First-principles data

When randomly placed Mg atoms on Ru sites in Ru [P63/mmc] (3.1 per 100 lattice sites) is calculated with PBEsol, the minimum interatomic distance r_min for Mg-Mg pairs is 2.67 Å, the smallest separation between any magnesium atom and its nearest ruthenium neighbour is 2.65 Å and the minimum interatomic distance r_min for Ru-Ru pairs is 2.54 Å.